First-principles data

DyTl (Pm3̄m) / r2SCAN / mean interband ε2 from 800 to 2500 nm: 36
SrCa2Cu2 (P4/mbm) / r2SCAN / states at the Fermi level per eV per atom of its element (Sr 4d): 1.37 / states at the Fermi level per eV per atom of its element (Ca 3d): 0.60 / states at the Fermi level per eV per atom of its element (Cu 3d): 0.082
CsSrTiF6 (Imma) / r2SCAN+U / magnetic moment: 0.1 μB per atom
HfZrNiP (P2₁/m) / r2SCAN / electrons per atom (filled shells, Hf 5d): 3.2 / band centre from the Fermi level (filled shells, Hf 5d): -2.42 eV / electrons per atom (filled shells, Zr 4d): 3.1 / band centre from the Fermi level (filled shells, Zr 4d): -2.16 eV / electrons per atom (filled shells, Ni 3d): 8.8 / band centre from the Fermi level (filled shells, Ni 3d): -2.43 eV